Calculated properties

formula	case	method	remark	result
ZnO (zinc oxide)	complex of the O vacancy and H in an interstitial position, spin magnetic moments of 1 and 0 μB in charge states +2 and +1, respectively, metastable in charge state +1	HISS + one-dimensional multiphonon theory with HSE06 coupling	one charge is never the lowest (negative U); the pair isn't bound at some charges; other routes probably dominate; such values missed their lab check badly, and real capture can be far faster	σ_p (direct multiphonon, 300 K, q = +1) 2.9e-20 cm²
N occupying the oxygen site in amorphous 3:1:2 In-Ga-Zn oxide	E_F at CBM, vs. ½N2 and ½O2, original O-site coordination: 1 Ga (1.95 Å) + 3 In (2.08, 2.19, 2.27 Å)	DD-PBE0	a learned potential made the glass; not checked against measurements, and a related check on crystals missed; one site in one model	E_form, charge state +1 5.03 eV; E_form, charge state -1 3.23 eV